Simulation summary

beta-BaZrP2O8, silicon substitutional on phosphorus, 1 in 6 by PBEsol → net spin moment of the cell 1 μB, largest spin moment on one atom 0.316 μB
SnSi4C5 (space group R3m), neutral C vacancy (site 4 of 5), 40-atom cell by r2SCAN0 (remark: doubtful) → net spin moment of the cell 0.500 μB, largest spin moment on one atom 0.128 μB
GeSi5N8 (space group Pm), neutral silicon vacancy (site 1 of 5), 28-atom cell by PBEsol → net spin moment of the cell 3.957 μB, largest spin moment on one atom 0.579 μB
LaY2LuO6 (space group P3m1), tin substitutional on lutetium, 1 in 4 by PBEsol (remark: doubtful) → net spin moment of the cell 0.125 μB, largest spin moment on one atom 0.016 μB
silver chromium diselenide (space group R3m), neutral silver-on-chromium antisite, under +1% of biaxial strain in the (0001) plane, 28-atom cell by PBE → net spin moment of the cell 16 μB, largest spin moment on one atom 2.770 μB
PNbS4 (space group I-4), molybdenum substitutional on niobium, 1 in 8 by PBE (remark: doubtful: the moment doesn't fit the electron count, so bands are partly filled on this k-mesh) → net spin moment of the cell 1.144 μB, largest spin moment on one atom 0.569 μB
YScSiO5 (space group C2), neutral interstitial yttrium, 32-atom cell by PBEsol → net spin moment of the cell 1 μB, largest spin moment on one atom 0.253 μB
α-quartz germanium dioxide (space group P3221), neutral germanium vacancy, 27-atom cell by PBEsol → net spin moment of the cell 4 μB, largest spin moment on one atom 0.837 μB
B2TaNbO8 (space group I-4m2), neutral tantalum-on-boron antisite (site 2 of 2), 48-atom cell by PBE → net spin moment of the cell 2 μB, largest spin moment on one atom 0.529 μB
TaWSe4, iron substitutional on tantalum in a sheet, 1 in 6 by PBE → net spin moment of the cell 0.001 μB, largest spin moment on one atom 0.000 μB
Au3PS3 (space group R3c), neutral phosphorus vacancy, 28-atom cell by LAK → net spin moment of the cell 3 μB, largest spin moment on one atom 0.379 μB
GeBi2Te4, cadmium substitutional on bismuth (site 2 of 2) in a sheet, 1 in 8 by PBEsol (remark: doubtful) → net spin moment of the cell 0.277 μB, largest spin moment on one atom 0.020 μB
ScInN2 (space group R-3m), C substituting for N (next to 6 In), 6.25% C by PBEsol (remark: doubtful) → net spin moment of the cell 0.001 μB, largest spin moment on one atom 0.000 μB
Y2TaNbO8 (space group C2), neutral hydrogen interstitial defect, 24-atom cell by LDA → net spin moment of the cell 1 μB, largest spin moment on one atom 0.644 μB
YScInN3 (space group I4mm), neutral nitrogen vacancy (next to 1 In, 4 Sc and 1 Y), 30-atom cell by r2SCAN (remark: doubtful) → net spin moment of the cell 0.123 μB, largest spin moment on one atom 0.013 μB
zinc-blende SnC (space group F-43m), B substituting for C, 25% B by PBE (remark: doubtful) → net spin moment of the cell 0.312 μB, largest spin moment on one atom 0.067 μB
CrBO3 (space group R-3c), Sn substituting for Cr, 1 in 8 by LDA+U → net spin moment of the cell 22 μB, largest spin moment on one atom 3.048 μB
Al6PAs5 (space group P3m1), neutral As vacancy (site 1 of 5), 36-atom cell by PBE+D3 → net spin moment of the cell 1 μB, largest spin moment on one atom 0.227 μB
Bi2FeAlO6 (space group R3), lead substitutional on bismuth (site 2 of 2), 1 in 6 by TPSS → net spin moment of the cell 14 μB, largest spin moment on one atom 3.977 μB
rock salt zinc oxide, neutral zinc vacancy, 32-atom cell by PBE → net spin moment of the cell 1.974 μB, largest spin moment on one atom 0.116 μB
ZrSe2 (space group P-3m1), Sb substituting for Se, under +0.75% of biaxial strain in the (0001) plane, 1 in 18 by HSE06 (remark: doubtful) → net spin moment of the cell 1 μB
BiSb3Se6, tin substitutional on antimony (site 1 of 3) in a sheet, 1 in 6 by LDA (remark: doubtful: the moment doesn't fit the electron count, so bands are partly filled on this k-mesh) → net spin moment of the cell 0.532 μB, largest spin moment on one atom 0.090 μB
periclase (magnesium oxide), copper substitutional on magnesium, 1 in 27 by r2SCAN → net spin moment of the cell 0.999 μB, largest spin moment on one atom 0.640 μB
TiSi4C5 (space group R3m), neutral carbon vacancy (site 4 of 5), 40-atom cell by PBE (remark: doubtful: the moment doesn't fit the electron count, so bands are partly filled on this k-mesh) → net spin moment of the cell 1.125 μB, largest spin moment on one atom 0.188 μB
BaSr2Ti3O9 (space group P4/mmm), neutral interstitial oxygen, 30-atom cell by PBEsol → net spin moment of the cell 1.999 μB
Al7InP6As2 (space group C2), ruthenium substitutional on aluminum (site 4 of 4), 1 in 14 by r2SCAN (remark: doubtful) → net spin moment of the cell 1 μB, largest spin moment on one atom 0.472 μB
TaNbO5 (space group Pm), N substituting for O (next to 2 Ta), 1 in 20 by r2SCAN+rVV10 → net spin moment of the cell 1 μB, largest spin moment on one atom 0.626 μB
Ga4Se3S (space group P3m1), mercury substitutional on gallium (site 1 of 4), 1 in 16 by LDA (remark: doubtful: the moment doesn't fit the electron count, so bands are partly filled on this k-mesh) → net spin moment of the cell 0.532 μB, largest spin moment on one atom 0.043 μB
zinc silicate-II, neutral silicon vacancy, 28-atom cell by r2SCAN → net spin moment of the cell 4 μB
Sc2Ge2Te5 (space group P-3m1), iodine substitutional on tellurium (next to 3 Sc), 1 in 20 by rev-vdW-DF2 (remark: doubtful) → net spin moment of the cell 0.166 μB, largest spin moment on one atom 0.027 μB
In2Ga5As7 (space group P1), neutral In vacancy (site 2 of 2), 28-atom cell by PBE+D3(BJ) (remark: doubtful) → net spin moment of the cell 0.002 μB, largest spin moment on one atom 0.000 μB
MgCdZnO3 (space group Cm), silver substitutional on cadmium (site 1 of 2), 16.7% Ag by LDA → net spin moment of the cell 1 μB, largest spin moment on one atom 0.295 μB